With LAK on r2SCAN geometries, we obtain for Be-doped 4H-SiC (P6₃mc, 3.0×10²¹ cm⁻³, 6.25% of C sites substituted) (charge-neutral periodic doping, quasicubic site bonded to 4 silicon atoms, cell fixed to the undoped r2SCAN lattice, dopant site symmetry 3m, no spin-orbit interaction) (remark: not checked against measurements; another form is close in energy, and other methods may prefer it) a doping-induced shift of the lowest level of the split conduction band edge (minority spin) of -0.032 eV, a spectral weight of the lowest component of the split conduction band minimum in the minority-spin channel of 48 %, a shift of the second-lowest minority-spin CBM-derived level upon doping of 0.378 eV, a spectral weight of the second-lowest minority-spin level derived from the conduction-band edge of 26 %, a minority-spin shift of the third-lowest conduction-band-edge sublevel upon doping of 0.496 eV and a third-lowest split CB-edge level spectral weight, minority spin of 19 %.
With r2SCAN on r2SCAN+rVV10 geometries, we obtain for silicon-doped γ-InSe, R3m, with Si substituting for 2% of the In atoms (3.4×10²⁰ /cm³) (bulk layered, fixed cell of the undoped crystal (r2SCAN+rVV10), periodic neutral dopants, lower-half site (along z) with 3 Se and 1 In nearest neighbors, 3m site, SOC excluded) (remark: not checked against measurements; another form is close in energy, and other methods may prefer it) an electron–dopant coupling strength (RMS matrix element × cell volume, Δk = 0.76 Å⁻¹, 0.73 eV from the CB edge) of 71 eV Å³.
Calculations on gaseous Si(nBu)F2 (name: butyldifluorosilicon) with binary-encounter-Bethe (BEB) theory on G0W0 levels//ωB97X-D3(BJ) (remark: not checked against measurements) yield a total electron ionization cross section at 70 eV of 16.0 Å², a total electron ionization cross section at 100 eV of 15.9 Å², a total electron ionization cross section at 200 eV of 13.1 Å², a total electron ionization cross section at 500 eV of 7.87 Å² and a total electron ionization cross section at 1000 eV of 4.82 Å².
With r2SCAN+rVV10, we obtain for a surface Si atom (bonded to 3 Si, and to Ru of the adsorbate; 2.6 Å below the adsorbate-free surface's top heavy atom) beside reacted RuO4 (split into O2Ru (on Si) and 2 × O (on Si)) on Si(100)-(2×1):F with F–Si–Si–F dimers (adsorbed at an areal density of 0.85/nm²) (remark: other products may be lower) a smallest bond length d(Si–Si) of 2.35 Å, a length of the longest silicon–silicon bond of 2.41 Å and a bond length between surface Si and adsorbate Ru of 2.41 Å.